Calculated properties

Compound; Case; Method; Remark; Isotropic part of the ⁷⁵As hyperfine interaction [MHz]; Axial component T of the As-75 hyperfine tensor (A∥ = a_iso + 2T) [MHz]
gallium monoarsenide (GaAs); defect pair of gallium on the arsenic site and an oxygen atom occupying an arsenic lattice site, charge 0, spin 1/2, about C1 symmetry, nucleus: As with 4 Ga at 2.44 to 2.60 Å, 3.8 Å from the atom with the most spin; HSE06; "the isotropic part lacks core polarization; in a test radical the isotropic part was over 25% off the all-electron value"; 45.6; 8.87